| Crystal | Case | Method | Remark | O 1s core-level binding energy shift relative to the O average in the defect-free film [eV] |
|---|---|---|---|---|
| InGaZnO4 with an amorphous structure | O atom (neighbours Zn at 1.97 Å (which has 5 O), Zn at 2.00 Å (4 O), Zn at 2.05 Å (4 O), In at 2.07 Å (5 O); 2.44 Å from the defect) at interstitial H (charge -1; as H on metal; nearest metals Zn at 1.6 Å, Zn at 1.8 Å, In at 2.7 Å, In at 2.7 Å and Zn at 3.2 Å) | LAK ΔSCF on r²SCAN geometries | not checked against measurements; a learned potential made the glass; usually not the lowest form at this charge; includes a lasting rearrangement of the glass; without the cell's charged background, about 0.2 eV higher per unit of positive charge | -0.97 |